Q: What does DFT-PBEsol give for Na2FeRuSe6 (space group R-3)?
A: The density of states within about 0.2 eV of the Fermi level is 0.737 states/eV per atom, the spin polarisation near the Fermi level is 7.39 % and the largest spin moment on one atom is 2.032 μB.

Q: What does HSE06+BSE give for C4H4O2 (space group #4) (at a pressure of 0.5 GPa)?
A: The binding energy of the lowest direct exciton is 2.676 eV and the energy of the lowest bright exciton is 3.745 eV.

Q: What does hybrid DFT (HSE06) give for SrCo2O3 (space group #65) (sheared by +2.25% between the [001] and [010] axes) (remark: doubtful)?
A: The calculated band gap is 1.93 eV.

Q: What does DFT-PBEsol give for Ni2Co7 (space group #71) ((100)-plane biaxial strain: +2%)?
A: The volume is 10.7 Å³/atom.